First-principles data

With r2SCAN, we obtain for dibarium germanate (P2_1/c, No. 14) (remark: without LO-TO splitting) a top zone-centre optical mode of 763 cm^-1.

Calculations on Ni9O10 (P-1, No. 2) (at 600 kelvin) with r2SCAN+U yield a lattice thermal conductivity κ_L of an individual 100 nm crystallite along the a axis of 4.7 W/m·K, a lattice contribution to the thermal conductivity along b within one grain of size 100 nm of 4.8 W/m·K and a lattice thermal conductivity along the c axis within a single 100 nm grain of 3.9 W/m·K.

Calculations on Ga2MoO6 (P4_2/mnm, No. 136) with r2SCAN yield a lattice vibrational free energy at 50 K of 71 meV atom⁻¹, a lattice vibrational free energy at 100 K of 69 meV atom⁻¹, a lattice vibrational free energy at 200 K of 62 meV atom⁻¹, a lattice vibrational free energy at 298 K of 47 meV atom⁻¹, a lattice vibrational free energy at 600 K of -34 meV atom⁻¹ and a lattice vibrational free energy at 1000 K of -195 meV atom⁻¹.

Calculations on GeAsTe3 (P-31m, No. 162) with HSE06 with spin–orbit coupling yield an intrinsic carrier conc. (T = 300 K) of 2.4e+14 cm⁻³, an intrinsic carrier conc. (T = 600 K) of 1.4e+17 cm⁻³ and an intrinsic carrier conc. (T = 900 K) of 1.9e+18 cm⁻³.

Calculations on YP5 (P21/m) with HSE06 with spin–orbit coupling yield an intrinsic thermopower at 600 K with a scattering rate proportional to the density of states of -382 uV/K and an intrinsic thermopower at 900 K with a scattering rate proportional to the density of states of -339 uV/K.

Calculations on ZnCo2Te4 (Fd-3m, No. 227) (at 300 kelvin) with r2SCAN yield a median free path ℓ of the phonons that carry heat of 130 nm, a median speed of heat-carrying phonons of 2.2 km/s and a median lifetime of the phonons responsible for heat conduction of 54 ps.

Calculations on Lu6RuO12 (R-3, No. 148) (at 600 kelvin) with r2SCAN yield a 50% quantile of the κ_L-weighted phonon frequency distribution of 46 cm^-1 and a 90% quantile of the κ_L-weighted phonon frequency distribution of 320 cm^-1.

Calculations on protactinium(IV) oxide (Fm-3m, No. 225) with PBEsol with spin–orbit coupling yield a Drude plasma frequency of 2.8 eV, an rms electron speed at E_F of 0.19 ×10⁶ m/s, a D(E_F) including both spins of 1.10 per eV per atom, a λ_ep of 0.35, a transport electron-phonon coupling constant of 0.41 and a phonon energy at 50% of the integrated transport EPC strength λ_tr of 42 meV.

With r2SCAN with spin–orbit coupling, we obtain for Si2BP (I-42d, No. 122) (remark: The undoped crystal's own electrons and holes change the coefficient by 10 μV/K or more up to 10¹⁸ per cm³ at 600 K and up to 10¹⁹ at 900 K, and the second set's often at heavier doping and lower temperature too. Those values hang on the gap, and on giving electrons and holes the same relaxation time. r2SCAN usually makes a gap too narrow. HSE06 gives these bands a gap of 0.93 eV) an intrinsic carrier conc. (T = 300 K) of 4.1e+14 cm⁻³, an intrinsic carrier conc. (T = 600 K) of 2.9e+17 cm⁻³ and an intrinsic carrier conc. (T = 900 K) of 3.5e+18 cm⁻³.

With r2SCAN+rVV10, we obtain for RbMgP (P4/nmm, No. 129) a lattice vibrational free energy at 50 K of 33 meV atom⁻¹, a lattice vibrational free energy at 100 K of 29 meV atom⁻¹, a lattice vibrational free energy at 200 K of 10 meV atom⁻¹, a lattice vibrational free energy at 298 K of -20 meV atom⁻¹, a lattice vibrational free energy at 600 K of -153 meV atom⁻¹ and a lattice vibrational free energy at 1000 K of -388 meV atom⁻¹.

With r2SCAN+rVV10, we obtain for SnSiS3 (P2_1/c, No. 14) (at 300 kelvin) a lattice thermal conductivity (κ_l) along [100] of 0.78 W/m·K, a b-axis lattice thermal conductivity of 0.97 W/m·K and a c-axis lattice thermal conductivity of 2.3 W/m·K.

Calculations on Ag3TaTe4 (P-43m, No. 215) (at 300 kelvin) with r2SCAN+rVV10 yield a phonon thermal conductivity of 2.3 W/m·K, a lattice thermal conductivity κ_pure of isotopically pure material of 2.4 W/m·K, a polycrystalline lattice thermal conductivity (100 nm grain size) of 1.2 W/m·K, a lattice heat diffusivity of 1.9 mm²/s, a volumetric specific heat at constant volume of 1.25 MJ/(m³ K) and a heat-capacity-weighted anharmonic linewidth-to-frequency ratio in percent of 2.1.